compound & symmetry & case & theory & remark & result \\
\hline
Ta$_{2}$NbGe$_{6}$ & C222 & - & PET-MAD-S 1.6 (machine-learned potential) & - & volume 16.0 Å³ per atom \\
FeCoSi$_{4}$ & R$\bar{3}$m & - & PBE & - & lattice constant a 3.802 Å; lattice constant c 18.59 Å \\
Si3GeSn2 & P3m1 & neutral Sn vacancy (site 2 of 2), 24-atom cell, from the pure elements & vdW-DF-cx & doubtful: it includes the strain energy of another functional's geometry & formation energy -0.42 eV \\
ordered Cd$_{0.8}$Hg$_{0.2}$S & R3m & - & Stillinger-Weber (force field) & without LO-TO splitting & highest zone-center phonon frequency 380 cm⁻¹ \\